Simulation summary

gaseous ReI5, name: rhenium pentaiodide; G0W0@ωB97X-D3(BJ)//ωB97X-D3(BJ) (remark: not checked against measurements); binding energy of occupied level 13 (counted from the highest, with levels of like energy grouped): 13.2 eV; binding energy of occupied level 14 (counted from the highest, with levels of like energy grouped): 20.5 eV; binding energy of occupied level 15 (counted from the highest, with levels of like energy grouped): 20.7 eV; binding energy of occupied level 16 (counted from the highest, with levels of like energy grouped): 21.4 eV; binding energy of occupied level 17 (counted from the highest, with levels of like energy grouped): 22.0 eV